Simulation summary

At the r²SCAN level, an ultrathin sheet of MgCdCl4 in C2/m, no. 12 (layer count 1) (remark: doubtful: it includes the strain energy of another functional's geometry) shows a ΔH_f of -1.7 eV/atom. At the r²SCAN level, WSnTe4 in Imma, no. 74 shows a ΔH_f of 0.0 eV/atom. At the PBEsol level, Hf5Zr2N7 in Immm, no. 71 (remark: doubtful: it includes the strain energy of another functional's geometry) shows a ΔH_f of -2.2 eV/atom. At the BLYP level, Mn2CoNi in P4/mmm (remark: doubtful: it includes the strain energy of another functional's geometry) shows a ΔH_f of 0.0 eV/atom. At the MACE-MPA-0 (machine-learned potential) level, 1T-tantalum disulfide in P-3m1, no. 164 (remark: doubtful: it includes the strain energy of another functional's geometry) shows a ΔH_f of -1.0 eV/atom. In experiments on TaS2 (phase not stated), the formation enthalpy is -354 kJ/mol (298.15 K). At the PBEsol level, chalcopyrite copper gallium telluride shows a ΔH_f of -0.3 eV/atom. As measured, it has a formation enthalpy of -168.2 kJ/mol, or -0.4358 eV/atom. At the r²SCAN level, GaAlP2 in P3m1 (remark: doubtful: it includes the strain energy of another functional's geometry) shows a ΔH_f of -0.6 eV/atom. According to r²SCAN, K2SbNbO6 in Fm-3m, no. 225 (remark: doubtful: it includes the strain energy of another functional's geometry) has a ΔH_f of -2.3 eV/atom. According to PET-MAD-S 1.6+D3(BJ) (machine-learned potential), Ba3SrH6N2Se12 in P-6, no. 174 has a ΔH_f of -0.6 eV/atom. According to PBE, Co4AlFe3 in Im-3m has a ΔH_f of -0.2 eV/atom. According to PBE, InGaP2 in Pmn21, no. 31 has a ΔH_f of -0.3 eV/atom. At the r²SCAN level, GaAlO3 in Cm, no. 8 (remark: doubtful: it includes the strain energy of another functional's geometry) shows a ΔH_f of -2.7 eV/atom.